{"formula": "LiMoO2", "sg": "I41/amd", "xc": "r²SCAN+U", "lowest q = 0 optical vibrational frequency among the two magnetically ordered states [1/cm]": 188, "spin-phonon shift at the Brillouin zone centre [1/cm]": 40}